amorphous SiO2 surface bearing 4.1 OH groups per nm², reaction O-H* + Ru(tmm)(CO)3 → O-Ru(CO)3(tmm·H)* (Ru(tmm)(CO)3 = tricarbonyl(trimethylenemethane)ruthenium) at a full inhibitor layer of butyl(dimethylamino)dimethylsilane (bound by SiMe2(nBu)(NMe2) + H* → SiC6H15* + C2H7N; 2.1 per nm²), less one molecule per cell,, 1.45 nm² cell, gas at 10 Pa | transition-state theory on rev-vdW-DF2//r2SCAN+rVV10 (remark: not checked against measurements; from a constrained structure, not a true saddle; one patch of a glass that a learned potential made; the product can fall back, so it assumes a further step that takes 1 s; the slab has a lower form; with estimated vibrations) | log10 of the net rate per site in s⁻¹, ignoring competing reactions (150 °C) -10.3 | log10 of the net rate per site in s⁻¹, ignoring competing reactions (250 °C) -11.0 | log10 of the net rate per site in s⁻¹, ignoring competing reactions (350 °C) -11.5